First-principles data

Q: What does r2SCAN+D3(BJ) give for NbSnS2Se2 [P-6m2, no. 187] (at 2 GPa)?
A: The change in volume is -4.341 %.

Task: estimate the r2SCAN+SOC result for LaPdSi [I41md, no. 109] (uniaxial [110] strain of +1.5%).
Answer: density of states within about 0.2 eV of the Fermi level 0.581 states/eV per atom, energy relative to the unstrained cell 1.309 meV/atom and uniaxial stress, positive in tension 1.278 GPa

Q: What does PET-MAD-S 1.6 (machine-learned potential) give for K2CdSnBr6 [R3, no. 146]?
A: The lowest optical phonon at the zone centre (negative if imaginary) is 32.29 cm⁻¹.

Q: What does PET-OMat-S (machine-learned potential) give for Sc3Y2Al2N7 [R-3m, no. 166]?
A: The volume is 11.5 Å³/atom.